Calculated properties

Task: estimate the r2SCAN+rVV10 with HSE06 band edges result for the 2D heterostructure LaOI/MoTe₂.
Answer: conduction-band edge of LaOI above that of MoTe₂ 1.20 eV